DFT results

In<sub>3</sub>SbTe<sub>2</sub> (indium antimony telluride) [Immm] was studied in DFT (r2SCAN), where its superconducting gap parameter Δ equals 0.052 meV, its λ<sub>L</sub> equals 41 nm, its superconducting coherence length equals 3200 nm, its phonon-enhanced Sommerfeld coefficient equals 5.7 mJ/(K² mol of formula units), its D(E<sub>F</sub>) including both spins equals 0.28 per eV per atom and its ħΩ_p equals 5.7 eV.

Within DFT (r2SCAN), half-Heusler ZrRuSb is found to have a superconducting gap parameter Δ of 1.2 meV, a relative spread of SC gap values of 22 %, a λ<sub>L</sub> of 65 nm, a superconducting coherence length of 32 nm, a phonon-enhanced Sommerfeld coefficient of 16 mJ/(K² mol of formula units) and a D(E<sub>F</sub>) including both spins of 1.25 per eV per atom.

SrIrGa<sub>6</sub> [P4/mmm] was studied in DFT (r2SCAN), where its superconducting gap parameter Δ equals 0.17 meV, its relative spread of SC gap values equals 30 %, its λ<sub>L</sub> equals 47 nm, its superconducting coherence length equals 650 nm, its phonon-enhanced Sommerfeld coefficient equals 9.1 mJ/(K² mol of formula units) and its D(E<sub>F</sub>) including both spins equals 0.32 per eV per atom.

Ca2Pt3Si [R-3m] was studied in DFT (r2SCAN), where its superconducting gap parameter Δ equals 0.12 meV, its relative spread of SC gap values equals 92 %, its λ<sub>L</sub> equals 48 nm, its superconducting coherence length equals 720 nm, its phonon-enhanced Sommerfeld coefficient equals 9.2 mJ/(K² mol of formula units) and its D(E<sub>F</sub>) including both spins equals 0.44 per eV per atom.

B2 YMg was studied in DFT (r2SCAN), where its superconducting gap parameter Δ equals 0.026 meV, its λ<sub>L</sub> equals 56 nm, its superconducting coherence length equals 2200 nm, its phonon-enhanced Sommerfeld coefficient equals 8.0 mJ/(K² mol of formula units), its D(E<sub>F</sub>) including both spins equals 1.23 per eV per atom and its ħΩ_p equals 4.2 eV.

Within DFT (r2SCAN), Pd<sub>16</sub>S<sub>7</sub> [I-43m] is found to have a superconducting gap parameter Δ of 0.27 meV, a relative spread of SC gap values of 28 %, a λ<sub>L</sub> of 130 nm, a superconducting coherence length of 90 nm, a phonon-enhanced Sommerfeld coefficient of 57 mJ/(K² mol of formula units) and a D(E<sub>F</sub>) including both spins of 0.66 per eV per atom.

Within DFT (r2SCAN), ZrRu2 [P63/mmc] is found to have a superconducting gap parameter Δ of 1.2 meV, a relative spread of SC gap values of 54 %, a λ<sub>L</sub> of 94 nm, a superconducting coherence length of 22 nm, a phonon-enhanced Sommerfeld coefficient of 12 mJ/(K² mol of formula units) and a D(E<sub>F</sub>) including both spins of 0.93 per eV per atom.

La<sub>3</sub>SnO [Pm-3m] was studied in PBEsol with spin–orbit coupling, where its superconducting gap parameter Δ equals 0.34 meV, its relative spread of SC gap values equals 34 %, its λ<sub>L</sub> equals 53 nm, its superconducting coherence length equals 190 nm, its phonon-enhanced Sommerfeld coefficient equals 17 mJ/(K² mol of formula units) and its D(E<sub>F</sub>) including both spins equals 0.89 per eV per atom.